CoCuAl2 (I4/mmm) / revTPSS / formation energy -0.38 eV/atom
tungsten zirconium sulfide (WZrS4) (Cmm2, no. 35) / rev-vdW-DF2 / formation energy -1.13 eV/atom